ZrTa2C (P63/mmc), on the lattice of ZrW2C
functional: SCAN+rVV10
density of states within about 0.2 eV of the Fermi level: 0.787 states/eV per atom

CoPdSi (F-43m)
functional: r²SCAN+rVV10
density of states within about 0.2 eV of the Fermi level: 0.558 states/eV per atom
mean Fermi velocity: 5.011 10⁵ m/s

SnMoS3Te (P3m1), at 4 GPa
functional: HSE06+D3(BJ)
remark: doubtful
density of states within about 0.2 eV of the Fermi level: 0.248 states/eV per atom

B2 NiMn (Pm-3m), +4.5% uniaxial strain along [001]
functional: r²SCAN+SOC
density of states within about 0.2 eV of the Fermi level: 0.380 states/eV per atom
largest spin moment on one atom: 3.815 μB
largest orbital moment on one atom, in size: 0.047 μB

VSnS2Se2 (P-3m1), -2% biaxial strain in the (0001) plane
functional: rVV10
density of states within about 0.2 eV of the Fermi level: 0.285 states/eV per atom
spin polarisation near the Fermi level: 68.40 %
largest spin moment on one atom: 1.158 μB
energy relative to the unstrained cell: 7.644 meV/atom
mean in-plane stress, positive in tension: -2.813 GPa

CoNi2Ga (P4/mmm), on the lattice of PtNi2Ga
functional: HSEsol
density of states within about 0.2 eV of the Fermi level: 0.392 states/eV per atom
spin polarisation near the Fermi level: -27.38 %
largest spin moment on one atom: 2.015 μB

TiNi2P2 (P-3m1)
functional: mBEEF
remark: doubtful: the average over energy may be far from the value at the Fermi level itself, and can even change the other way
density of states within about 0.2 eV of the Fermi level: 0.767 states/eV per atom

Si7C (Amm2), -3% biaxial strain in the (010) plane
functional: MN12-SX
density of states within about 0.2 eV of the Fermi level: 0.065 states/eV per atom

GeSi3 (Cc), +3% uniaxial strain along [100], other dimensions held
functional: LDA
density of states within about 0.2 eV of the Fermi level: 0.129 states/eV per atom

Y3Rh2Ag (P4/mmm), +1.5% biaxial strain in the (001) plane
functional: WC
remark: doubtful
density of states within about 0.2 eV of the Fermi level: 0.715 states/eV per atom
energy relative to the unstrained cell: 2.420 meV/atom

Ag2CuSiTe4 (I-42m), +1% uniaxial strain along [001]
functional: r2SCAN
density of states within about 0.2 eV of the Fermi level: 0.485 states/eV per atom
energy relative to the unstrained cell: 0.215 meV/atom
uniaxial stress, positive in tension: 0.330 GPa

Sc2IrAg (Fm-3m), on the lattice of Sc2IrCu
functional: LDA
density of states within about 0.2 eV of the Fermi level: 0.597 states/eV per atom
mean Fermi velocity: 4.857 10⁵ m/s